GaF3(01-12) at its sixfold site, reaction Ga(Me2amd)2* + F* → Ga vacancy + GaF(Me2amd)2(g) (Me2amd = N,N'-dimethylacetamidinate) at a top Ga atom (originally bonded to 6 F), 2.01 nm² cell by rev-vdW-DF2//r²SCAN+rVV10 (remark: not checked against measurements; a state may be metastable) -> E_des of the etch product 4.22 eV
rock-salt MgO, substitutional Nb impurity at the Mg site, charge 0, spin 3/2, about Oh symmetry, nucleus: Nb with 6 O at 2.21 Å, part of the defect and with the most spin by r²SCAN on HSE06 geometries (remark: transition-metal guests' couplings missed their lab check; the orbital term is left out, and may be large; in a test radical the isotropic part was over 25% off the all-electron value) -> axial part (A∥ − A_iso)/2 of the niobium-93 hyperfine tensor 0.00 MHz
an extra Ir atom in amorphous Al2SiO5, charge -1, Fermi level at mid-gap, mean over cells' lowest sites by HSE06 on r²SCAN geometries (remark: not checked against measurements; a learned potential made the glass) -> solution energy relative to a free iridium atom -1.62 eV
the reaction HCHO* → CH2* + O* on Ir(111) precovered with 2.9 CH2CHCH2 per nm², 1.03 nm² cell by RPBE//rev-vdW-DF2 (remark: any barrier to entering the layer is left out) -> apparent activation barrier, referenced to the gas-phase reactant 1.17 eV
wurtzite AlN (P63mc), Ca on Al's site next to S on N's site, in its lowest form at each charge by hybrid DFT (HSE06) (remark: the pair may not be bound; not checked against measurements) -> lowest principal elastic dipole moment at charge +2 and EF = Ev (positive sign: defect expands the lattice) 27.9 eV, intermediate principal double-force moment of the defect (elastic dipole, positive = expansive), charge +2, Fermi level at the top of the valence band 28.1 eV, elastic dipole tensor, max. principal value (q = +2, EF at VBM, > 0 for expansion) 38.8 eV
hydroxylated wurtzite ZnO(0001), with 5.6 bridging OH per nm², ordered monolayer of the aminosilane C10H17NSi (O-H* + R-SiMe2(NMe2) → O-SiMe2R* + HNMe2, R = phenyl), molecular coverage 2.22 nm⁻², 2 per periodic cell by rev-vdW-DF2 (remark: this kind of calculation missed its lab check; the polar slab has an unscreened field; such tilts were far too large) -> average tail tilt angle from the surface normal 50.5 °
hexagonal Zr (P6_3/mmc), cadmium impurity atoms dissolved by DFT (r2SCAN) (remark: this method missed its lab check on differences between solutes) -> equilibrium Ea for diffusion via vacancies, from the ground-state site 3.04 eV
orthorhombic HfO2 (Pca2_1), substitutional In impurity at the Hf site, charge -2, spin 1/2, about C1 symmetry, nucleus: Hf with 7 O at 2.03 to 2.29 Å, 3.67 Å from the atom with the most spin by DD-PBE0 on HSE06 geometries (remark: this charge is never the stable one; the electron may be partly the host's own; the isotropic part lacks core polarization) -> A_iso(¹⁷⁷Hf) 7.34 MHz, dipolar ¹⁷⁷Hf hyperfine coupling constant T (A∥ = a_iso + 2T) -0.34 MHz
antipolar orthorhombic (Pbca) ZrO2 with Ga on 12.5% of the cation sites and compensating vacancies on 3.12% of the O sites, clamped to the polar phase's (111) plane at +2% biaxial strain, in its own lowest orientation, one quasi-random Zr28Ga4O62 cell by HSE06 on r²SCAN+rVV10 geometries (remark: not checked against measurements) -> calculated energy band gap (counting any defect levels) 5.27 eV
amorphous In-Ga-Zn oxide (In:Ga:Zn = 2:1:3), O atom (bonded to 2 In and 2 Zn; 2.41 Å from the defect) at an O vacancy (charge +2; the missing O was bonded to 2 In and 1 Zn; nearest metals Zn at 2.1 Å, In at 2.4 Å, In at 2.8 Å, Zn at 3.1 Å and Zn at 3.1 Å) by DFT (r2SCAN) (remark: not checked against measurements; a learned potential made the glass; includes a lasting rearrangement of the glass; without the cell's charged background, about 0.2 eV higher per unit of positive charge; with the core hole its sign may differ) -> initial-state O 1s core-level shift (CLS) from the mean O binding energy in the defect-free film -0.02 eV, initial-state O 1s core-level binding energy shift relative to the same atom in the defect-free structure 0.20 eV
bixbyite Y2O3, substitutional Sn impurity at the Y site, Y site with O coordination number 6 and average bond distance 2.28 Å, supercell moment 1 μB for charge 0, 0 μB for charge -1 by HISS (remark: one charge is never the lowest (negative U); the host also self-traps holes; such values missed their lab check) -> luminescence band width at 0 K for capture of a hole by the defect with charge -1 0.59 eV
Al(iPr-amd)Cl2/Ni2Al3(10-11) (Al-terminated), iPr-amd: N,N'-diisopropylacetamidinate by r²SCAN+rVV10//rev-vdW-DF2 (remark: the same calculation in rev-vdW-DF2 missed its lab check; some starts fell apart, so it may be short-lived) -> adsorption energy (negative values indicate binding) -1.82 eV, energy of formation from Al(s), CH4(g), NH3(g), HCl(g) and H2(g) 1.95 eV
the reaction Al(CH3)2Cl* → Al(CH3)Cl* + CH3* on Al/Rh-terminated RhAl(110) precovered with 5.9 Cl per nm², 1.01 nm² cell by harmonic transition-state theory on RPBE//rev-vdW-DF2 (remark: the barrier may be too high, as the path starts above the reactants' lowest state; the layer rearranges into a higher form than its reference, and a lower one may exist; may be too fast, as any rise to the separated fragments isn't counted) -> log10(reaction probability per collision from the gas) at 300 °C, site blocking by the layer ignored -15.3
Al0.25Ga0.75N/SiO2 heterostructure formed on the polar surfaces of Al0.25Ga0.75N, O atom (bonded to 1 Si at 1.60 Å and 1 Ga at 1.81 Å with an angle of 120°; 3.1 Å from the defect's centre; 1.0 Å into the amorphous SiO2 from the interface at the metal face (0001) of Al0.25Ga0.75N) at a Ga dangling bond (backed by three N) (charge -1; 0.2 Å into the Al0.25Ga0.75N from the interface at the metal face (0001) of Al0.25Ga0.75N) in a stack by hybrid DFT (HSE06) (remark: one small model of the interface) -> ground-state intrinsic atomic orbital (IAO) charge on the oxygen atom -0.87 e
BN (F-43m), recoiling N atom, bonded to 4 B, 184-atom cell at 0 K, kicked along [-0.08 -1 -0.75], 33° from pointing at a bonded neighbour, on a line that passes 0.4 Å from the N atom 2.5 Å ahead, one trajectory after a recoil of 32.6 eV by PBEsol on r²SCAN geometries (remark: not checked against measurements) -> trajectory's peak potential energy above that of the defect-free crystal 24.85 eV
C2 adsorbed on Mo(321) precovered with 18.9 O per nm², 1.11 nm² cell by r²SCAN+rVV10//rev-vdW-DF2 (remark: the same calculation in rev-vdW-DF2 missed its lab check on clean surfaces; the surface itself rearranges; the layer rearranges into a higher form than its reference, and a lower one may exist; an adsorbed state may be short-lived; the layer has a lower arrangement that the search missed; may include a further rebuilding of the surface) -> E_f (vs. CH4(g), H2(g)) 5.67 eV, change in adsorption energy relative to the clean surface (positive = weaker binding) 3.82 eV